NiCu3Al in R3m, (11-20) surface plane, d_slab = 7.8 Å by r2SCAN meta-GGA (remark: doubtful: it includes the strain energy of another functional's geometry) => surface formation energy 1.56 J m⁻²
R-niobium(V) oxide, (010) surface plane, d_slab = 9.6 Å by MACE-MPA-0 (machine-learned potential) => surface formation energy 0.75 J m⁻²
Fe3Co3Ni in I4mm, (110) surface plane, d_slab = 6.9 Å by PET-OMat-S (machine-learned potential) => surface formation energy 2.53 J m⁻²
Mg2Sc6N in Fm-3m, (111) surface, 20.9 Å film by MACE-MPA-0 (machine-learned potential) => surface formation energy 1.07 J m⁻²
TaGa2Al in I4/mmm, (100) surface plane, d_slab = 15.2 Å by DFT (PBEsol) => surface formation energy 1.77 J m⁻²
MgZr6Bi2 in P-62m, (10-10) surface plane, d_slab = 20.2 Å by DFT (PBEsol) => surface formation energy 1.50 J m⁻²
FeNb2O6 in C2/m, (001) surface, 11.9 Å film by r²SCAN+rVV10 => surface formation energy 1.27 J m⁻²
Ta5Pt in Cmmm, (010) surface plane, d_slab = 13.5 Å by r2SCAN meta-GGA => surface formation energy 3.06 J m⁻²
ordered Ba2As0.5P0.5 in P4/mmm, (101) surface plane, d_slab = 13.2 Å by r²SCAN+D3(BJ) => surface formation energy 0.48 J m⁻²
ScBN2 in P3m1, (11-20) surface, 6.1 Å film by DFT-LDA (remark: doubtful: it includes the strain energy of another functional's geometry) => surface formation energy -0.67 J m⁻²
In2GeS in I-42d, (110) surface plane, d_slab = 6.3 Å by DFT (PBEsol) => surface formation energy 0.51 J m⁻²
In2GaAlTe4 in I-42m, (100) surface, 8.3 Å film by PET-OMat-S (machine-learned potential) => surface formation energy 0.10 J m⁻²